First-principles data

## Ta₃N₅ in Cmcm, #63, B(N), substitutional on Wyckoff letter c (multiplicity 4), tantalum coordination number 4, mean neighbour distance 2.14 Å
r2SCAN results
net atomic charge of B from Bader analysis, defect charge state +4: 2.26 e